formula; symmetry; case; functional; result
Ba3Sr2Sb3; P63/mcm; neutral Sb vacancy, 32-atom cell; r2SCAN+D3(BJ); electronic density of states near the Fermi level (within about 0.4 eV) 0.479 states/eV per atom
Ga₂Se₃; C2/m; 2D sheet, 1L; HISS; CBM effective mass 0.20 m0